LDA run on w-BN, (11-20) facet, 6.4 Å film finished: ionization potential = 6.78 eV
PBE run on ordered Mg0.5Zn0.5Se (space group P63mc, no. 186) finished: lattice constant a = 4.145 Å, lattice constant c = 13.59 Å
PBEsol run on MnCo (space group P-6m2, no. 187), (11-20) facet, 4.9 Å film (remark: doubtful) finished: mean distance to the nearest neighbour = 2.294 Å, distance between the film's outermost nuclei = 3.440 Å, shortest distance between two atoms = 2.278 Å
PBE run on ordered Zr0.5Ti0.5Si2 (space group F222, no. 22), (110) facet, 8.6 Å film finished: surface energy = 1.98 J/m²